HSE06+D3 gives a freestanding sheet of SnCu2Cl6 in R3 (1 layer) a ⟨d_NN⟩ of 2.277 Å, a thickness t measured between outermost atomic centres of 2.912 Å and a lattice parameter along the a axis of 6.421 Å.
r2SCAN meta-GGA predicts that the (110) surface of RhPt2Ni2Al5 in P4/mmm (6.2 Å film) has a ⟨d_NN⟩ of 2.510 Å, a distance between the top and bottom atomic planes of the slab of 4.439 Å and a shortest interatomic distance of 2.378 Å.
GGA-PBEsol gives an IrMnSrP2(100) slab in I-4m2 (3.9 Å film) a ⟨d_NN⟩ of 2.418 Å, a distance between the top and bottom atomic planes of the slab of 5.083 Å and a shortest interatomic distance of 2.226 Å.
rev-vdW-DF2 gives Ge4Bi2TaNbO12 in P1 a ⟨d_NN⟩ of 2.029 Å, a lattice parameter along the a axis of 5.464 Å, a unit-cell parameter b of 6.833 Å, a lattice parameter c of 9.495 Å, an average distance from Nb to its 6 nearest neighbors of 2.013 Å and an average distance from Ta to its 6 nearest neighbors of 2.014 Å.
r2SCAN meta-GGA predicts that a PdPt2Ta(001) slab in Pmmn (14.5 Å film) has a ⟨d_NN⟩ of 2.713 Å, a distance between the top and bottom atomic planes of the slab of 12.75 Å and a shortest interatomic distance of 2.661 Å.
r2SCAN meta-GGA gives an AlIn2NiIr2Ti3(010) slab in Amm2 (19.0 Å film) a ⟨d_NN⟩ of 2.548 Å, a distance between the top and bottom atomic planes of the slab of 17.01 Å and a shortest interatomic distance of 2.352 Å.
HSE06+D3 gives a freestanding sheet of Sn2HfSe6 in R-3 (1 layer) a ⟨d_NN⟩ of 2.694 Å, a thickness t measured between outermost atomic centres of 3.129 Å and a lattice parameter along the a axis of 6.590 Å.
r²SCAN+D3(BJ) predicts that a freestanding sheet of CoMnO4 in C2/m (3 layers) has a ⟨d_NN⟩ of 1.872 Å, a thickness t measured between outermost atomic centres of 10.86 Å and a mean interlayer distance of 4.481 Å.
GGA-PBEsol gives a hexagonal gadolinium oxide(0001) slab (11.7 Å film) a ⟨d_NN⟩ of 2.300 Å, a distance between the top and bottom atomic planes of the slab of 10.01 Å and a shortest interatomic distance of 2.229 Å.
r2SCAN meta-GGA predicts that a Zn6HfSc2(10-10) slab in P6/mmm (6.4 Å film) has a ⟨d_NN⟩ of 2.637 Å, a distance between the top and bottom atomic planes of the slab of 4.347 Å and a shortest interatomic distance of 2.496 Å.
r2SCAN meta-GGA gives a GaNiAg2F8(010) slab in Cmmm (11.1 Å film) a ⟨d_NN⟩ of 1.958 Å, a distance between the top and bottom atomic planes of the slab of 9.928 Å and a shortest interatomic distance of 1.880 Å.
HSE06 hybrid DFT predicts that a ThK4O4(010) slab in C2/m (7.5 Å film) has a ⟨d_NN⟩ of 2.371 Å, a distance between the top and bottom atomic planes of the slab of 6.146 Å and a shortest interatomic distance of 2.160 Å.